Computed values

## Br3 Cl1 O2 Os2 in C2
DFT (LDA) results
energy of mixing from OsOCl2 and OsOBr2 in the Immm structure: 4.222 meV/atom

## Br1 Cl1 O1 Os1 in C2/c
MACE-MPA-0 (machine-learned potential) results
remark: doubtful: it includes the strain energy of another functional's geometry
energy of mixing from OsOCl2 and OsOBr2 in the Immm structure: -5.569 meV/atom